First-principles data

| crystal | symmetry | method | elastic constant C33 [GPa] | elastic constant C44 [GPa] | Poisson's ratio (Hill average) | longitudinal speed of sound in a polycrystal [km/s] | transverse speed of sound in a polycrystal [km/s] | elastic Debye temperature [K] |
|---|---|---|---|---|---|---|---|---|
| LuHgSn2 | P4/nmm | PBEsol | 102.9 | 30.29 | 0.322 | 3.143 | 1.612 | 188.2 |